* ruthenium monosilicide in P6₃/mmc, #194: rSCAN (remark: doubtful: it includes the strain energy of another functional's geometry) energy per atom referenced to the P4/nmm structure 67.69 meV atom⁻¹
* zirconium monosulfide in P6₃mc, #186: RPA@r²SCAN (remark: doubtful: it includes the strain energy of another functional's geometry) energy per atom referenced to the P4/nmm structure 430.5 meV atom⁻¹